MgHg₂ (space group P6₂22, #180) / the RPA on formation and cohesion (on r²SCAN's orbitals) / formation energy in the random phase approximation: -0.15 eV/atom / RPA cohesive energy: 0.88 eV/atom; vs observed: MgHg2 (I4/mmm): formation enthalpy = -60.5 kJ/mol (298 K, Knudsen effusion mass spectrometry)
ditin trisulfide (space group R-3m, #166) / the RPA on formation and cohesion (on r²SCAN's orbitals) (remark: from white Sn) / formation energy in the random phase approximation: -0.43 eV/atom; vs observed: Sn2S3 (Pnma): formation enthalpy = -63 kcal/mol, or -0.546 eV/atom (298 K)
ScTi₂N₃ (space group P-3m1, #164) / the RPA on formation and cohesion (on r²SCAN's orbitals) (remark: from hcp Ti) / formation energy in the random phase approximation: -1.87 eV/atom
Na₄PdAu₃ (space group Im-3m, #229) / the RPA on formation and cohesion (on r²SCAN's orbitals) / formation energy in the random phase approximation: -0.16 eV/atom / RPA cohesive energy: 2.34 eV/atom
Sr₃LaGe₄O₁₂ (space group Im-3m, #229) / the RPA on formation and cohesion (on r²SCAN's orbitals) / formation energy in the random phase approximation: -2.50 eV/atom